- Zn and V co-doped wurtzite AlN (8.33% and 4.17% of cation sites, respectively), unstressed, disorder represented by a single Al42Zn4V2N48 quasirandom cell: r2SCAN+rVV10 average AIM (Bader) charge of Al 2.50 e, average AIM (Bader) charge of Zn 1.11 e, average AIM (Bader) charge of V 2.00 e, average AIM (Bader) charge of N -2.36 e
- Ca/Hf co-substituted AlN in the layered hexagonal phase, kept flat, with cation-site fractions of 8.33% and 8.33%, respectively, unstressed, disorder represented by a single Al40Ca4Hf4N48 quasirandom cell: r2SCAN+rVV10 average AIM (Bader) charge of Al 2.51 e, average AIM (Bader) charge of Ca 1.39 e, average AIM (Bader) charge of Hf 2.36 e, average AIM (Bader) charge of N -2.41 e
- layered hexagonal AlN doped with 33.3 cat% Sc, held flat, on a wurtzite-phase (0001) template at +3% epitaxial strain, single quasirandom Al32Sc16N48 supercell: r2SCAN+rVV10 average AIM (Bader) charge of Al 2.51 e, average AIM (Bader) charge of Sc 1.87 e, average AIM (Bader) charge of N -2.30 e
- B/Lu co-substituted AlN in the layered hexagonal phase, kept flat, with cation-site fractions of 8.33% and 8.33%, respectively, unstressed, disorder represented by a single Al40B4Lu4N48 quasirandom cell: r2SCAN+rVV10 average AIM (Bader) charge of Al 2.52 e, average AIM (Bader) charge of B 2.21 e, average AIM (Bader) charge of Lu 1.92 e, average AIM (Bader) charge of N -2.44 e
- polar Pca2₁ phase of HfO2 with 6.25 cat.% Al and compensating vacancies on 1.56% of O sites, the Al filling adjacent cation planes perpendicular to b in turn, Hf30Al2O63 periodic cell, no epitaxial constraint, relaxed lattice: r2SCAN+rVV10 average AIM (Bader) charge of Al 2.59 e, average AIM (Bader) charge of Hf 2.73 e, average AIM (Bader) charge of O -1.38 e
- wurtzite-structure Al0.67Sc0.33N with 8.33% of its cation sites occupied by La, (0001) film, equibiaxial strain +2%, one SQS realization, cell contents Al28Sc16La4N48: r2SCAN+rVV10 average AIM (Bader) charge of Al 2.48 e, average AIM (Bader) charge of Sc 1.88 e, average AIM (Bader) charge of La 1.80 e, average AIM (Bader) charge of N -2.23 e
- wurtzite-structure AlN with 16.7% of its cation sites occupied by Gd, (0001) film, equibiaxial strain -3%, one SQS realization, cell contents Al40Gd8N48: r2SCAN+rVV10 average AIM (Bader) charge of Al 2.49 e, average AIM (Bader) charge of Gd 1.85 e, average AIM (Bader) charge of N -2.39 e
- Mg/Si co-substituted AlN in the layered hexagonal phase, kept flat, with cation-site fractions of 25% and 25%, respectively, unstressed, disorder represented by a single Al24Mg12Si12N48 quasirandom cell: r2SCAN+rVV10 average AIM (Bader) charge of Al 2.52 e, average AIM (Bader) charge of Mg 1.71 e, average AIM (Bader) charge of Si 3.14 e, average AIM (Bader) charge of N -2.47 e
- wurtzite Al0.75Sc0.25N with Ca on 2.08% of the cation sites and Zr on 2.08% of the cation sites, stress-free, one quasi-random Al34Sc12ZrCaN48 cell: r2SCAN+rVV10 average AIM (Bader) charge of Al 2.49 e, average AIM (Bader) charge of Sc 1.88 e, average AIM (Bader) charge of Ca 1.42 e, average AIM (Bader) charge of Zr 2.32 e, average AIM (Bader) charge of N -2.31 e
- layered hexagonal (held flat) Al0.75Sc0.25N with Gd on 12.5% of the cation sites, stress-free, one quasi-random Al30Sc12Gd6N48 cell: r2SCAN+rVV10 average AIM (Bader) charge of Al 2.50 e, average AIM (Bader) charge of Gd 1.85 e, average AIM (Bader) charge of Sc 1.88 e, average AIM (Bader) charge of N -2.26 e
- Zn and Zr co-doped wurtzite AlN (16.7% and 16.7% of cation sites, respectively), (0001) film, equibiaxial strain 0%, one SQS realization, cell contents Al32Zn8Zr8N48: r2SCAN+rVV10 average AIM (Bader) charge of Al 2.49 e, average AIM (Bader) charge of Zn 1.09 e, average AIM (Bader) charge of Zr 2.29 e, average AIM (Bader) charge of N -2.23 e
- wurtzite-type AlN doped with magnesium on 2.08% of the cation sites and oxygen on 2.08% of the anion sites, unstressed, disorder represented by a single Al47MgN47O quasirandom cell: r2SCAN+rVV10 average AIM (Bader) charge of Al 2.50 e, average AIM (Bader) charge of Mg 1.70 e, average AIM (Bader) charge of N -2.50 e, average AIM (Bader) charge of O -1.79 e
- wurtzite Al0.67Sc0.33N with Mg on 4.17% of the cation sites and Ti on 4.17% of the cation sites, stress-free, one quasi-random Al28Sc16Ti2Mg2N48 cell: r2SCAN+rVV10 average AIM (Bader) charge of Al 2.49 e, average AIM (Bader) charge of Sc 1.88 e, average AIM (Bader) charge of Ti 2.03 e, average AIM (Bader) charge of Mg 1.69 e, average AIM (Bader) charge of N -2.24 e
- Ca/Ti co-substituted AlN in the layered hexagonal phase, kept flat, with cation-site fractions of 8.33% and 8.33%, respectively, unstressed, disorder represented by a single Al40Ca4Ti4N48 quasirandom cell: r2SCAN+rVV10 average AIM (Bader) charge of Al 2.52 e, average AIM (Bader) charge of Ca 1.38 e, average AIM (Bader) charge of Ti 2.07 e, average AIM (Bader) charge of N -2.38 e
- layered hexagonal (held flat) Al0.67Sc0.33N with Y on 8.33% of the cation sites, clamped to the wurtzite phase's (0001) plane at -1% biaxial strain, one quasi-random Al28Sc16Y4N48 cell: r2SCAN+rVV10 average AIM (Bader) charge of Al 2.51 e, average AIM (Bader) charge of Sc 1.85 e, average AIM (Bader) charge of Y 1.92 e, average AIM (Bader) charge of N -2.24 e
- tetragonal (P42/nmc) Hf0.5Zr0.5O2 with Al on 6.25% of the cation sites and compensating vacancies on 1.56% of the O sites, stress-free, one quasi-random Hf15Zr15Al2O63 cell: r2SCAN+rVV10 average AIM (Bader) charge of Al 2.59 e, average AIM (Bader) charge of Hf 2.73 e, average AIM (Bader) charge of Zr 2.70 e, average AIM (Bader) charge of O -1.37 e